| crystal | symmetry | functional | formation energy [eV per atom] |
|---|---|---|---|
| TiTa2W3RuOs2Sn | P4/nmm | r2SCANh | -0.39 |
| LaMgZnNbN₄ | P1 | r2SCAN | -1.10 |
| CsAgIn₂Te₄ | P3₁21 | r2SCAN+rVV10 | -0.55 |
| Be₃SeS₂ | Cmc2₁ | HSE06 | -1.10 |